formula  case  functional  remark  result
amorphous In-Ga-Zn-O (In:Ga:Zn = 3:2:1)  In atom (bonded to 5 O; 2.49 Å from the defect) at interstitial H (charge -1; as a hydroxyl; nearest metals Ga at 2.3 Å, In at 2.5 Å, Ga at 2.5 Å, In at 2.6 Å and In at 2.9 Å)  LAK on r²SCAN geometries  such values missed their lab check, which had only other elements; a learned potential made the glass; metals trap two of the electrons, and in HSE06 such forms are almost never as stable as charge +1; includes a lasting rearrangement of the glass  quadrupole coupling C_Q of ¹¹⁵In 195 MHz
amorphous In-Ga oxide (In:Ga = 1:1)  In atom (bonded to 5 O; to 6 O without the defect; 2.69 Å from the defect) at an O vacancy holding one H (charge +1; as H on metal; the missing O was bonded to 3 In and 1 Ga; nearest metals Ga at 1.9 Å, In at 2.3 Å, In at 2.6 Å, In at 2.7 Å and Ga at 3.6 Å)  r2SCAN meta-GGA  such values missed their lab check, which had only other elements; a learned potential made the glass  quadrupole coupling C_Q of ¹¹⁵In -440 MHz; field-gradient asymmetry η 0.63
amorphous InGaO_x (In/Ga = 2/1)  In atom (with a share of the trapped electrons; neighbours O at 2.17, 2.21, 2.23, 2.34 and 2.37 Å; nearest metal Ga at 3.08 Å; 1.86 Å from the defect) at an O vacancy (charge 0; the missing O was bonded to 2 In and 1 Ga; nearest metals Ga at 1.5 Å, In at 1.9 Å, In at 2.4 Å, In at 3.2 Å and Ga at 3.3 Å)  r2SCAN meta-GGA  such values missed their lab check, which had only other elements; a learned potential made the glass  quadrupole coupling C_Q of ¹¹⁵In 108 MHz; field-gradient asymmetry η 0.36
amorphous In-Ga-Zn-O (In:Ga:Zn = 3:1:1)  In atom (neighbours O at 2.10, 2.12, 2.22, 2.29 and 2.33 Å; H at 1.90 Å; nearest metal In at 3.25 Å; 1.9 Å from the defect) at interstitial H (charge -1; as H on metal; nearest metals In at 1.9 Å, In at 2.0 Å, Zn at 2.7 Å, Ga at 2.9 Å and In at 3.4 Å)  r2SCAN meta-GGA  such values missed their lab check, which had only other elements; a learned potential made the glass; usually not the lowest form at this charge  quadrupole coupling C_Q of ¹¹⁵In 289 MHz; field-gradient asymmetry η 0.66